Computed values

| Crystal | System | Functional | Remark | Association energy (Fermi level at the host's own trapped hole's level, energy cost of separating the pair) [eV] |
|---|---|---|---|---|
| m-HfO$_2$ | complex of Mg at the Hf position and S at the O position | DFT-HSE06 | Mg_Hf–S_O(+6) may not be converged; the host may rearrange around Mg_Hf(+2); S_O(+8) may not be converged | 2.42 |